{"formula": "Rh2O3", "sg": "R-3c", "case": "no spin", "xc": "r2SCAN meta-GGA", "mass per unit volume [g/cm³]": 7.97, "cohesive energy [eV/atom]": 4.77, "measured": "Rh2O3 (hexagonal, R-3c): density = 8.2 g/cm³ (298 K)"}
{"formula": "MgCrC2O6", "sg": "P-1", "xc": "r2SCAN+U+rVV10", "mass per unit volume [g/cm³]": 2.91}
{"formula": "V2MoO8", "sg": "P-1", "xc": "r2SCAN+rVV10", "mass per unit volume [g/cm³]": 3.85, "energy above the lowest-energy combination of other phases [meV per atom]": 36, "cohesive energy [eV/atom]": 5.84}
{"formula": "Ca2La2O5", "sg": "C2/m", "xc": "r2SCAN meta-GGA", "mass per unit volume [g/cm³]": 5.19, "energy above the lowest-energy combination of other phases [meV per atom]": 55, "cohesive energy [eV/atom]": 6.34}
{"formula": "CoPtGa2O6", "sg": "Pbam, no. 55", "xc": "r2SCAN+U", "mass per unit volume [g/cm³]": 7.59, "energy above the lowest-energy combination of other phases [meV per atom]": 22}
{"formula": "MgSiO3", "sg": "R32, no. 155", "xc": "r2SCAN meta-GGA", "mass per unit volume [g/cm³]": 3.86, "energy above the lowest-energy combination of other phases [meV per atom]": 216, "cohesive energy [eV/atom]": 5.83, "measured": "MgSiO3 (enstatite, Pbca): density = 3.209 g/cm³ (298 K, specific gravity)"}
{"formula": "Sc3AlCrN5", "sg": "P3m1, no. 156", "xc": "r2SCAN meta-GGA", "mass per unit volume [g/cm³]": 4.61, "energy above the lowest-energy combination of other phases [meV per atom]": 173, "cohesive energy [eV/atom]": 5.95}
{"formula": "Mg2Co6C", "sg": "Fm-3m, no. 225", "xc": "r2SCAN meta-GGA", "mass per unit volume [g/cm³]": 6.79, "energy above the lowest-energy combination of other phases [meV per atom]": 160, "cohesive energy [eV/atom]": 4.22, "DOS at the Fermi level [per eV per atom]": 0.57}
{"formula": "Cs5Ag5ZnAs4", "sg": "P2/m", "xc": "r2SCAN+rVV10", "mass per unit volume [g/cm³]": 5.04, "energy above the lowest-energy combination of other phases [meV per atom]": 39, "cohesive energy [eV/atom]": 2.64}
{"formula": "Cu2Be", "sg": "Fd-3m, no. 227", "xc": "r2SCAN meta-GGA", "mass per unit volume [g/cm³]": 7.28, "energy above the lowest-energy combination of other phases [meV per atom]": 76, "cohesive energy [eV/atom]": 3.86, "DOS at the Fermi level [per eV per atom]": 0.25}
{"formula": "BaSrIn2Se5", "sg": "Cmc2_1, no. 36", "xc": "r2SCAN meta-GGA", "mass per unit volume [g/cm³]": 5.01, "energy above the lowest-energy combination of other phases [meV per atom]": 88, "cohesive energy [eV/atom]": 3.79}
{"formula": "MgPtSn2", "sg": "R3m, no. 160", "xc": "r2SCAN meta-GGA", "mass per unit volume [g/cm³]": 7.80, "energy above the lowest-energy combination of other phases [meV per atom]": 80, "cohesive energy [eV/atom]": 3.95, "DOS at the Fermi level [per eV per atom]": 0.35}
{"formula": "Li2Ni5MnO8", "sg": "P4122", "xc": "r2SCAN+U", "mass per unit volume [g/cm³]": 5.72, "energy above the lowest-energy combination of other phases [meV per atom]": 32}
{"formula": "LaAg3SnO5", "sg": "I4/mmm, no. 139", "xc": "r2SCAN+rVV10", "mass per unit volume [g/cm³]": 7.04, "energy above the lowest-energy combination of other phases [meV per atom]": 221, "cohesive energy [eV/atom]": 4.58, "DOS at the Fermi level [per eV per atom]": 0.13}
{"formula": "Pb3Os2O8", "sg": "P2, no. 3", "xc": "r2SCAN meta-GGA", "mass per unit volume [g/cm³]": 9.75, "energy above the lowest-energy combination of other phases [meV per atom]": 66, "cohesive energy [eV/atom]": 4.83}
{"formula": "NbMoSn2", "sg": "P2/c, no. 13", "xc": "r2SCAN meta-GGA", "mass per unit volume [g/cm³]": 6.93, "energy above the lowest-energy combination of other phases [meV per atom]": 70, "cohesive energy [eV/atom]": 4.67, "DOS at the Fermi level [per eV per atom]": 0.34}